Relaxed structures from a DFT study of these cases:
- methoxo(methyl)bis(methylcyclopentadienyl)hafnium adsorbed on 4H-SiC(0001), with one H on each top Si atom
- the reaction Si-H* + Hf(MeCp)2Me(OMe) → Si-Hf(MeCp)2(OMe)* + CH4 (Hf(MeCp)2Me(OMe) = methoxo(methyl)bis(methylcyclopentadienyl)hafnium) on 4H-SiC(0001), with one H on each top Si atom
- the reaction Si-H* + Hf(MeCp)2Me(OMe) → Si-Me* + HfH(MeCp)2(OMe) (Hf(MeCp)2Me(OMe) = methoxo(methyl)bis(methylcyclopentadienyl)hafnium) on 4H-SiC(0001), with one H on each top Si atom
- the reaction Si-H* + Hf(MeCp)2Me(OMe) → Si-OMe* + HfH(MeCp)2Me (Hf(MeCp)2Me(OMe) = methoxo(methyl)bis(methylcyclopentadienyl)hafnium) on 4H-SiC(0001), with one H on each top Si atom

They can include metastable forms and reference structures, such as a clean host or a free molecule. Learned potentials proposed many of the starting structures, and made any amorphous part.

A slab (C62H44HfOSi48), relaxed in r2SCAN+rVV10 with the first 36 atoms held:
156
Lattice="10.6518 0 0 -5.3259 9.2248 0 0 0 32.5" pbc="T T F"
H 0 0 6
H 5.326 0 6
H 2.663 1.537 6
H 7.989 1.537 6
H 0 3.075 6
H 5.326 3.075 6
H -2.663 4.612 6
H 2.663 4.612 6
H 0 6.15 6
H 5.326 6.15 6
H -2.663 7.687 6
H 2.663 7.687 6
C 0 0 7.098
C 5.326 0 7.098
C 2.663 1.537 7.098
C 7.989 1.537 7.098
C 0 3.075 7.098
C 5.326 3.075 7.098
C -2.663 4.612 7.098
C 2.663 4.612 7.098
C 0 6.15 7.098
C 5.326 6.15 7.098
C -2.663 7.687 7.098
C 2.663 7.687 7.098
Si 3.551 0 7.729
Si 8.877 0 7.729
Si 0.888 1.537 7.729
Si 6.214 1.537 7.729
Si -1.775 3.075 7.729
Si 3.551 3.075 7.729
Si 0.888 4.612 7.729
Si 6.213 4.612 7.729
Si -1.775 6.15 7.729
Si 3.551 6.15 7.729
Si -4.438 7.687 7.729
Si 0.888 7.687 7.729
C 3.551 0 9.617
C 8.877 0 9.616
C 0.888 1.537 9.617
C 6.214 1.537 9.616
C -1.775 3.075 9.616
C 3.55 3.075 9.616
C 0.888 4.613 9.616
C 6.214 4.612 9.616
C 3.551 6.15 9.617
C -1.775 6.15 9.616
C -4.438 7.687 9.617
C 0.888 7.688 9.617
Si 0 0 10.245
Si 5.326 0 10.246
Si 2.663 1.538 10.246
Si 7.989 1.537 10.245
Si 0 3.075 10.246
Si 5.325 3.075 10.245
Si -2.663 4.613 10.245
Si 2.663 4.612 10.246
Si 5.326 6.15 10.246
Si 0 6.15 10.246
Si -2.663 7.687 10.246
Si 2.663 7.687 10.246
C 0 0 12.129
C 5.326 0.001 12.13
C 2.663 1.538 12.13
C 7.99 1.537 12.127
C 0 3.075 12.129
C 5.326 3.075 12.128
C -2.663 4.613 12.128
C 2.663 4.613 12.129
C 0 6.15 12.129
C 5.326 6.15 12.13
C -2.663 7.687 12.13
C 2.663 7.688 12.129
Si 1.775 0 12.764
Si 7.101 0 12.763
Si -0.887 1.537 12.763
Si 4.438 1.539 12.766
Si 1.775 3.075 12.765
Si 7.102 3.075 12.759
Si -0.887 4.613 12.763
Si 4.438 4.612 12.763
Si -3.551 6.15 12.765
Si 1.775 6.15 12.764
Si -0.887 7.688 12.764
Si 4.438 7.688 12.763
C 7.103 3.074 14.646
C 1.775 0 14.654
C 7.101 0 14.656
C -0.887 1.538 14.657
C 4.438 1.54 14.66
C 1.775 3.076 14.657
C -0.887 4.613 14.654
C 4.438 4.612 14.653
C -3.551 6.149 14.661
C 1.775 6.151 14.657
C -0.887 7.688 14.657
C 4.438 7.688 14.656
Si 0.001 0 15.272
Si 5.326 0.002 15.273
Si 2.661 1.537 15.278
Si 7.988 1.54 15.267
Si 0.001 3.076 15.273
Si 5.332 3.078 15.274
Si 2.664 4.613 15.273
Si 7.99 4.607 15.27
Si 0 6.15 15.272
Si 5.322 6.148 15.271
Si -2.663 7.689 15.272
Si 2.663 7.688 15.273
H 5.328 -0.001 16.765
H 2.65 1.532 16.766
H 7.987 1.543 16.758
H -0.001 3.078 16.765
H 5.36 3.095 16.76
H 2.662 4.62 16.763
H 7.992 4.585 16.757
H -0.003 6.148 16.765
H 5.306 6.147 16.762
H -2.658 7.698 16.763
H 2.664 7.69 16.766
H 5.326 9.222 16.765
H 6.833 6.252 18.405
H 4.4 2.037 18.477
H 6.673 1.009 18.776
H 8.684 3.012 18.76
H 3.519 3.536 18.776
H -2.294 5.517 18.928
C 7.318 5.708 19.223
H 3.896 6.057 19.207
C 4.006 2.684 19.265
H -0.929 1.802 19.516
O 6.647 4.517 19.482
C 8.973 2.574 19.716
C 6.76 1.237 19.828
H 3.217 2.118 19.774
H 4.967 7.18 20.045
H -3.319 6.366 20.101
C 4.107 6.523 20.173
H -1.205 3.353 20.316
C 7.793 1.992 20.419
H 3.248 7.15 20.429
H 4.949 0.26 20.69
Hf 5.638 3.364 20.672
C 5.846 0.842 20.843
H 2.584 4.178 21.071
C 4.359 5.502 21.235
C 3.516 4.414 21.561
C 7.485 2.113 21.798
C 6.303 1.367 22.063
C 5.477 5.432 22.103
H 6.316 6.113 22.101
H 8.086 2.635 22.529
C 4.102 3.682 22.62
H 5.828 1.252 23.025
C 5.322 4.315 22.956
H 3.691 2.799 23.085
H 6.011 4.004 23.726
